Formula	Case	Method	Result
gaseous XeF3⁻	anion of: xenon trifluoride	ωB97M-V//ωB97X-D3(BJ)	lowest-energy spin multiplicity 1
gaseous Mo(SiH3O)2Cl2	-	ωB97M-V//ωB97X-D3(BJ)	2S+1 (ground state) 3